DFT results

Calculations on the (11-20) trigonal Zn2SSe surface (No. 156) (9.6 Å film) with LDA yield an ionization potential of 6.0 eV.

Calculations on monoclinic Ge2Si (No. 15) with HSE06@PBE yield a calculated smallest direct gap of 1.176 eV.

Calculations on orthorhombic Ti2WMoSi4 (No. 25) with PBEsol yield a density of states within about 0.4 eV of the Fermi level of 0.447 states/eV per atom.

Calculations on the (010) surface of PdNiSi2 (Pmc21) (17.8 Å film) with r2SCAN yield a density of states within about 0.2 eV of the Fermi level of 0.389 states/eV per atom.

Calculations on a (1 0 0)-oriented surface of VO2(R) (4.6 Å film) with PBE+U (remark: doubtful: it includes the strain energy of another functional's geometry) yield a surface energy of 1.0 J/m².

With PBE, we obtain for rhombohedral ZrBe5 (No. 155) a density of 3.227 g/cm³, a mean distance to the nearest neighbour of 2.328 Å, a lattice constant a of 4.192 Å, a lattice constant c of 13.82 Å, a mean distance from Be to its 12 nearest neighbours of 2.580 Å and a mean distance from Zr to its 12 nearest neighbours of 2.583 Å. As measured, ZrBe5 (P6/mmm) has a density of 3.598 g/cm³ (X-ray density).

Calculations on the (1 0 0) orthorhombic TiGeSi surface (No. 43) (4.9 Å film) with LDA yield a density of states within about 0.4 eV of the Fermi level of 0.541 states/eV per atom.

With r2SCAN, we obtain for the (0001) hexagonal Mn3Ir surface (No. 194) (5.9 Å film) (remark: doubtful) a density of states within about 0.2 eV of the Fermi level of 1.587 states/eV per atom.

With PBEsol, we obtain for galena (PbS) (Fm-3m) an energy of formation of -0.6 eV per atom. In experiments on PbS (Fm-3m), the formation enthalpy is -100.4 kJ/mol, or -0.5203 eV/atom (298 K).

Calculations on Ni3PtGe2Si2 (Pm) with PET-OMat-S (machine-learned potential) yield an energy of formation of -0.4 eV per atom.

With MACE-MPA-0 (machine-learned potential), we obtain for the (001) surface of FeB-type YNi (Pnma) (8.1 Å film) a surface energy of 1.2 J/m².

Calculations on the (1 1 0) cubic Sc2PtZn surface (No. 225) (4.6 Å film) with LDA (remark: doubtful: it includes the strain energy of another functional's geometry) yield a surface energy of 1.4 J/m².

Calculations on the (1 0 0) tetragonal RuAl2 surface (No. 139) (9.5 Å film) with HSE06 yield a work function of 4.1 eV.

With r2SCAN, we obtain for the (1 1 0) tetragonal TiZrN2 surface (No. 123) (8.8 Å film) a mean distance to the nearest neighbour of 2.109 Å, a distance between the film's outermost nuclei of 6.777 Å and a shortest distance between two atoms of 1.964 Å.

Calculations on a neutral As vacancy defect (5-fold site) in tetragonal Zr2As3Se (No. 99) (24-atom cell, from the pure elements) with rVV10 (remark: doubtful: it includes the strain energy of another functional's geometry) yield a defect formation energy of 2.2 eV.

Calculations on P substituting for O in rutile-type IrO2 (1 in 16) with PBE yield a density of states within about 0.4 eV of the Fermi level of 0.478 states/eV per atom.